At the MACE-MPA-0 (machine-learned potential) level, Mn3IrRhSe8 (Cm) (remark: not the ground state) shows a transverse speed of sound in a polycrystal of 1.536 km/s and an elastic Debye temperature of 182.0 K. At the DFT (PBEsol) level, Cs4Mg2Cd2Sb3As (Fmm2) shows a transverse speed of sound in a polycrystal of 1.562 km/s and an elastic Debye temperature of 159.0 K. At the DFT (PBEsol) level, I3In2Na (Immm, No. 71) shows a transverse speed of sound in a polycrystal of 1.167 km/s and an elastic Debye temperature of 116.7 K. According to SevenNet-l3i5 (machine-learned potential), AgAu3Hf4Zr8 (I4/mmm, No. 139) has a transverse speed of sound in a polycrystal of 1.692 km/s and an elastic Debye temperature of 204.1 K. At the PET-OMat-S (machine-learned potential) level, Nb2Sb2Ti3Zr (I4mm, No. 107) shows a transverse speed of sound in a polycrystal of 2.609 km/s and an elastic Debye temperature of 325.5 K. At the DFT (PBEsol) level, Li2O4PbRb2 (C2/m, No. 12) shows a transverse speed of sound in a polycrystal of 2.343 km/s and an elastic Debye temperature of 320.1 K. At the PET-OMAD-S (machine-learned potential) level, Ag12BiSbSn2 (I4/mmm, No. 139) shows a transverse speed of sound in a polycrystal of 1.550 km/s and an elastic Debye temperature of 196.4 K. At the MACE-MPA-0 (machine-learned potential) level, Co3IrPt2Ti2 (C2/m, No. 12) shows a transverse speed of sound in a polycrystal of 3.100 km/s and an elastic Debye temperature of 430.5 K. According to DFT (PBEsol), Ni6PdPt2 (P4_2/mnm, No. 136) has a transverse speed of sound in a polycrystal of 2.711 km/s and an elastic Debye temperature of 394.7 K. According to hybrid DFT (HSE06), Hf3Sc3Ru4Ga2 (I4/mmm) has a transverse speed of sound in a polycrystal of 3.058 km/s and an elastic Debye temperature of 391.4 K. According to DFT (PBEsol), Mg3S5SeZn3 (Cm, No. 8) has a transverse speed of sound in a polycrystal of 2.670 km/s and an elastic Debye temperature of 321.5 K. According to PET-OMat-S (machine-learned potential), CoMnNi14Pd6Pt2 (Fmm2, No. 42) has a transverse speed of sound in a polycrystal of 2.700 km/s and an elastic Debye temperature of 386.2 K. According to DFT (PBEsol), BeCd2SeTe2 (Imm2) has a transverse speed of sound in a polycrystal of 1.814 km/s and an elastic Debye temperature of 200.1 K. According to DFT (PBEsol), Al3CuTi2 (P6_3/mmc, No. 194) has a transverse speed of sound in a polycrystal of 4.590 km/s and an elastic Debye temperature of 613.6 K. According to DFT (PBEsol), Al3Fe2Ru (P4/mmm, No. 123) has a transverse speed of sound in a polycrystal of 4.026 km/s and an elastic Debye temperature of 579.9 K. At the PET-OMat-S (machine-learned potential) level, FeMg4Nb4Ni4Ru3 (P-43m, No. 215) shows a transverse speed of sound in a polycrystal of 2.485 km/s and an elastic Debye temperature of 340.3 K.